First-principles data

Compound	Symmetry	Case	Method	Result
SnGe2SiSe8	P-4	-0.5% biaxial strain in the (100) plane	PBEsol	ΔE vs. the undeformed cell 0.242 meV per atom; mean in-plane normal stress in the tension-positive convention -0.245 GPa
iron telluride (Fe₂Te)	Cmcm, No. 63	constrained to the Ni₂Te lattice	HISS	calculated energy band gap 0.00 eV
In₅GaN₅As	Cm, No. 8	-	HSE06	calculated energy band gap 0.00 eV
CeGa	Cmcm	+2% biaxial strain in the (001) plane, other dimensions held	PBEsol	magnetization M 0.48 Bohr magnetons per atom
Cu₅Zn₄In intermetallic	P4/mmm, No. 123	-	HSE06	lowest zone-centre optic mode frequency (negative when imaginary) 57.46 cm⁻¹
potassium fluoride (KF₅)	I4₁/amd, No. 141	-	HSE06	calculated minimum direct band gap 2.143 eV
TiMnRu₂ intermetallic	P4/mmm, No. 123	-	MACE-MPA-0 (machine-learned potential)	heat of formation -0.39 eV/atom
In₂Al₅Sb₆As	R3m, No. 160	biaxial ε∥ = -1.5%, (0001) plane	PET-MAD-S 1.6 (machine-learned potential)	ΔE vs. the undeformed cell 4.268 meV per atom; mean in-plane normal stress in the tension-positive convention -1.575 GPa